When KGaGe [No. 129] is calculated with r2SCAN meta-GGA, the mean atomic volume is 25.7 Å3/atom.
When Mg2PtCd [No. 225] (wavelength: 633, thickness: 10) is calculated with DFT (PBEsol), the average 400–700 nm optical absorption per particle volume for a small spherical nanoparticle in water is 16.8 μm² per μm³, the average 700–1350 nm optical absorption per particle volume for a small spherical nanoparticle in water is 3.9 μm² per μm³ and the mean interband contribution to Im ε between 800 and 2500 nm is 20.3.
When Li3Cu2Be [No. 12] is calculated with DFT (PBEsol), the ω_ln is 19.6 meV, the London penetration depth λ_L in the clean limit is 42 nm, the intrinsic coherence length ξ_0 is 1680 nm and the λ_ep⟨(ħω)²⟩ is 338 meV².
We ran r2SCAN+rVV10 on Rb2PtI6 (rubidium hexaiodoplatinate) [No. 87] and found that its ρ_calc is 5.40 g/cm3 and its atomization energy per atom is 2.75 eV atom⁻¹.